DFT results

PBE predicts that ordered W₀.₅Mo₀.₅N [P3m1] (+2% (10-10) biaxial strain) has a volume of 12.1 Å^3/atom.